First-principles data

non-crystalline InGaZnO4, reaction In-O + H2S → In-SH + H-O of one molecule with one In-O bond, one typical site with d(In–O) = 2.12 Å, CN(attacked In) = 5 O, CN(leaving O) = 4 In, ∠In–O–In = 90°, 99° and 117° to this bond by transition-state theory on r2SCAN+rVV10 (remark: not checked against measurements; a learned potential made the glass; other bonds change too; includes the molecule's move from another atom, where it may react more easily; the attacked bond doesn't fully break; no tunnelling or back reaction) → log10 of the frequency factor in s⁻¹ at 25 °C, zero-point term included 14.6, log10 of the frequency factor in s⁻¹ at 400 °C, zero-point term included 13.8, log10 of the frequency factor in s⁻¹ at 900 °C, zero-point term included 13.6